DFT results

At the r2SCAN level, BaRhIrGe2 (I-4m2) shows an electric field gradient (EFG) Vzz at germanium nuclei of 3.39 ×10²¹ V/m², an EFG asymmetry (Ge) of 0.64, a modulus of the germanium nuclear quadrupole coupling e²Qq/h of 16.1 MHz and a highest nuclear quadrupole resonance frequency of germanium of 2.59 MHz.
At the r2SCAN+rVV10 level, Sb2TeS2 (#12) shows an electric field gradient (EFG) Vzz at tellurium nuclei of 35.0 ×10²¹ V/m² and an EFG asymmetry (Te) of 0.86.
At the r2SCAN+rVV10 level, SrAg2SnSe2S2 (#5) shows an electric field gradient (EFG) Vzz at silver nuclei of -12.7 ×10²¹ V/m², an EFG asymmetry (Ag) of 0.83, an electric field gradient (EFG) Vzz at strontium nuclei of -2.25 ×10²¹ V/m², an EFG asymmetry (Sr) of 0.03, a modulus of the strontium nuclear quadrupole coupling e²Qq/h of 16.6 MHz and a highest nuclear quadrupole resonance frequency of strontium of 2.76 MHz.
According to r2SCAN, Sc3Mn2Co7 (#166) has an electric field gradient (EFG) Vzz at manganese nuclei of -4.27 ×10²¹ V/m², an EFG asymmetry (Mn) of 0.00, a modulus of the manganese nuclear quadrupole coupling e²Qq/h of 34.1 MHz and a highest nuclear quadrupole resonance frequency of manganese of 10.2 MHz.
At the r2SCAN level, Sr4Ni (#221) shows an electric field gradient (EFG) Vzz at nickel nuclei of 0.00 ×10²¹ V/m².
According to r2SCAN, ZnH2P2O7 (#15) has an electric field gradient (EFG) Vzz at zinc nuclei of 6.28 ×10²¹ V/m², an EFG asymmetry (Zn) of 0.49, a modulus of the zinc nuclear quadrupole coupling e²Qq/h of 18.5 MHz, a highest nuclear quadrupole resonance frequency of zinc of 5.33 MHz, an electric field gradient (EFG) Vzz at hydrogen nuclei of 2.43 ×10²¹ V/m² and an EFG asymmetry (H) of 0.13.
According to r2SCAN+U, AlCrUO6 (#163) has an electric field gradient (EFG) Vzz at aluminum nuclei of 0.167 ×10²¹ V/m², an EFG asymmetry (Al) of 0.00, a modulus of the aluminum nuclear quadrupole coupling e²Qq/h of 0.593 MHz, a highest nuclear quadrupole resonance frequency of aluminum of 0.178 MHz, an electric field gradient (EFG) Vzz at chromium nuclei of 0.67 ×10²¹ V/m² and an EFG asymmetry (Cr) of 0.00.
According to r2SCAN, Fe4RhPd (#216) has an electric field gradient (EFG) Vzz at iron nuclei of -6.63 ×10²¹ V/m², an EFG asymmetry (Fe) of 0.00, an electric field gradient (EFG) Vzz at rhodium nuclei of 0.00 ×10²¹ V/m² and an electric field gradient (EFG) Vzz at palladium nuclei of 0.00 ×10²¹ V/m².
According to r2SCAN, CaSn (Cmcm) has an electric field gradient (EFG) Vzz at tin nuclei of -17.2 ×10²¹ V/m² and an EFG asymmetry (Sn) of 0.59.
According to r2SCAN+rVV10, Mg2PbBi2 (#164) has an electric field gradient (EFG) Vzz at magnesium nuclei of 0.061 ×10²¹ V/m², an EFG asymmetry (Mg) of 0.00, a modulus of the magnesium nuclear quadrupole coupling e²Qq/h of 0.293 MHz, a highest nuclear quadrupole resonance frequency of magnesium of 0.088 MHz, an electric field gradient (EFG) Vzz at lead nuclei of 2.58 ×10²¹ V/m² and an EFG asymmetry (Pb) of 0.00.
According to r2SCAN+rVV10, Cs4Rb2SbAs (#187) has an electric field gradient (EFG) Vzz at antimony nuclei of 2.56 ×10²¹ V/m², an EFG asymmetry (Sb) of 0.00, a modulus of the antimony nuclear quadrupole coupling e²Qq/h of 33.6 MHz, a highest nuclear quadrupole resonance frequency of antimony of 10.1 MHz, an electric field gradient (EFG) Vzz at arsenic nuclei of -0.90 ×10²¹ V/m² and an EFG asymmetry (As) of 0.00.
According to r2SCAN, CaLaMgAg (P4mm) has an electric field gradient (EFG) Vzz at silver nuclei of -2.23 ×10²¹ V/m² and an EFG asymmetry (Ag) of 0.00.
According to r2SCAN+U, Sr6InCr(BO3)6 (R-3) has an electric field gradient (EFG) Vzz at boron nuclei of 2.72 ×10²¹ V/m², an EFG asymmetry (B) of 0.19, a modulus of the boron nuclear quadrupole coupling e²Qq/h of 2.67 MHz and a highest nuclear quadrupole resonance frequency of boron of 1.34 MHz.
At the r2SCAN+U level, Li3BiMnO6 (#5) shows an electric field gradient (EFG) Vzz at bismuth nuclei of 16.9 ×10²¹ V/m², an EFG asymmetry (Bi) of 0.18, a modulus of the bismuth nuclear quadrupole coupling e²Qq/h of 172 MHz, a highest nuclear quadrupole resonance frequency of bismuth of 28.6 MHz, an electric field gradient (EFG) Vzz at manganese nuclei of 1.45 ×10²¹ V/m² and an EFG asymmetry (Mn) of 0.18.
At the r2SCAN level, YZnAlGe2 (#156) shows an electric field gradient (EFG) Vzz at aluminum nuclei of -0.54 ×10²¹ V/m², an EFG asymmetry (Al) of 0.00, a modulus of the aluminum nuclear quadrupole coupling e²Qq/h of 1.92 MHz and a highest nuclear quadrupole resonance frequency of aluminum of 0.577 MHz.
According to r2SCAN, Y3IrIn3Si2 (#189) has an electric field gradient (EFG) Vzz at yttrium nuclei of 2.91 ×10²¹ V/m², an EFG asymmetry (Y) of 0.66, an electric field gradient (EFG) Vzz at indium nuclei of -15.4 ×10²¹ V/m², an EFG asymmetry (In) of 0.37, a modulus of the indium nuclear quadrupole coupling e²Qq/h of 287 MHz and a highest nuclear quadrupole resonance frequency of indium of 47.4 MHz.
According to r2SCAN, Mg4Pd2Sn3 (C2/m) has an electric field gradient (EFG) Vzz at palladium nuclei of -2.97 ×10²¹ V/m², an EFG asymmetry (Pd) of 0.85, a modulus of the palladium nuclear quadrupole coupling e²Qq/h of 47.3 MHz and a highest nuclear quadrupole resonance frequency of palladium of 12.8 MHz.
At the r2SCAN+rVV10 level, BaPu2Se4 (#63) shows an electric field gradient (EFG) Vzz at barium nuclei of 7.25 ×10²¹ V/m², an EFG asymmetry (Ba) of 0.10, a modulus of the barium nuclear quadrupole coupling e²Qq/h of 41.4 MHz and a highest nuclear quadrupole resonance frequency of barium of 20.7 MHz.
At the r2SCAN level, GaRh2Se4 (#227) shows an electric field gradient (EFG) Vzz at gallium nuclei of 0.00 ×10²¹ V/m², an electric field gradient (EFG) Vzz at rhodium nuclei of -3.17 ×10²¹ V/m², an EFG asymmetry (Rh) of 0.00, an electric field gradient (EFG) Vzz at selenium nuclei of 12.4 ×10²¹ V/m² and an EFG asymmetry (Se) of 0.00.
According to r2SCAN+rVV10, BaCu2HfSe4 (I222) has an electric field gradient (EFG) Vzz at selenium nuclei of 9.37 ×10²¹ V/m² and an EFG asymmetry (Se) of 0.25.
According to r2SCAN, MgCo2Si (#123) has an electric field gradient (EFG) Vzz at magnesium nuclei of 0.48 ×10²¹ V/m², an EFG asymmetry (Mg) of 0.00, a modulus of the magnesium nuclear quadrupole coupling e²Qq/h of 2.32 MHz, a highest nuclear quadrupole resonance frequency of magnesium of 0.695 MHz, an electric field gradient (EFG) Vzz at cobalt nuclei of 0.90 ×10²¹ V/m² and an EFG asymmetry (Co) of 0.00.
At the r2SCAN+rVV10 level, Y4Bi3P (#65) shows an electric field gradient (EFG) Vzz at phosphorus nuclei of 0.50 ×10²¹ V/m² and an EFG asymmetry (P) of 0.77.
According to r2SCAN, Sr2CuSn6 (#38) has an electric field gradient (EFG) Vzz at copper nuclei of -2.44 ×10²¹ V/m², an EFG asymmetry (Cu) of 0.02, a modulus of the copper nuclear quadrupole coupling e²Qq/h of 13.0 MHz and a highest nuclear quadrupole resonance frequency of copper of 6.49 MHz.
At the r2SCAN level, YSc2HfP4 (#10) shows an electric field gradient (EFG) Vzz at yttrium nuclei of 0.59 ×10²¹ V/m², an EFG asymmetry (Y) of 0.04, an electric field gradient (EFG) Vzz at hafnium nuclei of -2.83 ×10²¹ V/m², an EFG asymmetry (Hf) of 0.77, a modulus of the hafnium nuclear quadrupole coupling e²Qq/h of 230 MHz and a highest nuclear quadrupole resonance frequency of hafnium of 46.2 MHz.
According to r2SCAN, Pt6CuGa (#123) has an electric field gradient (EFG) Vzz at copper nuclei of -0.26 ×10²¹ V/m², an EFG asymmetry (Cu) of 0.00, a modulus of the copper nuclear quadrupole coupling e²Qq/h of 1.39 MHz, a highest nuclear quadrupole resonance frequency of copper of 0.697 MHz, an electric field gradient (EFG) Vzz at gallium nuclei of -0.50 ×10²¹ V/m² and an EFG asymmetry (Ga) of 0.00.
At the r2SCAN level, Y3Mg3PtAl2 (P-62m) shows an electric field gradient (EFG) Vzz at aluminum nuclei of -1.23 ×10²¹ V/m², an EFG asymmetry (Al) of 0.00, a modulus of the aluminum nuclear quadrupole coupling e²Qq/h of 4.36 MHz and a highest nuclear quadrupole resonance frequency of aluminum of 1.31 MHz.
At the r2SCAN level, FeNi2CuN (#123) shows an electric field gradient (EFG) Vzz at iron nuclei of -1.76 ×10²¹ V/m², an EFG asymmetry (Fe) of 0.00, an electric field gradient (EFG) Vzz at nickel nuclei of -4.13 ×10²¹ V/m², an EFG asymmetry (Ni) of 0.56, a modulus of the nickel nuclear quadrupole coupling e²Qq/h of 16.2 MHz and a highest nuclear quadrupole resonance frequency of nickel of 8.50 MHz.
According to r2SCAN+U, orthorhombic LuMnO3 has an electric field gradient (EFG) Vzz at lutetium nuclei of -17.5 ×10²¹ V/m², an EFG asymmetry (Lu) of 0.23, a modulus of the lutetium nuclear quadrupole coupling e²Qq/h of 1478 MHz, a highest nuclear quadrupole resonance frequency of lutetium of 315 MHz, an electric field gradient (EFG) Vzz at manganese nuclei of -1.14 ×10²¹ V/m² and an EFG asymmetry (Mn) of 0.42.
At the r2SCAN+rVV10 level, C3H5N5O (#14) shows an electric field gradient (EFG) Vzz at oxygen nuclei of -13.2 ×10²¹ V/m², an EFG asymmetry (O) of 0.72, a modulus of the oxygen nuclear quadrupole coupling e²Qq/h of 8.17 MHz and a highest nuclear quadrupole resonance frequency of oxygen of 2.27 MHz.
According to r2SCAN, ZrNb3Ga2C2 (#156) has an electric field gradient (EFG) Vzz at zirconium nuclei of 3.99 ×10²¹ V/m², an EFG asymmetry (Zr) of 0.00, a modulus of the zirconium nuclear quadrupole coupling e²Qq/h of 17.0 MHz and a highest nuclear quadrupole resonance frequency of zirconium of 5.09 MHz.
At the r2SCAN+rVV10 level, Ba2AgNpSe5 (Cmc21) shows an electric field gradient (EFG) Vzz at silver nuclei of 6.40 ×10²¹ V/m² and an EFG asymmetry (Ag) of 0.99.
At the r2SCAN+rVV10 level, Tl4SeIF (#11) shows an electric field gradient (EFG) Vzz at selenium nuclei of 2.55 ×10²¹ V/m², an EFG asymmetry (Se) of 0.68, an electric field gradient (EFG) Vzz at iodine nuclei of 4.53 ×10²¹ V/m², an EFG asymmetry (I) of 0.29, a modulus of the iodine nuclear quadrupole coupling e²Qq/h of 75.4 MHz and a highest nuclear quadrupole resonance frequency of iodine of 22.2 MHz.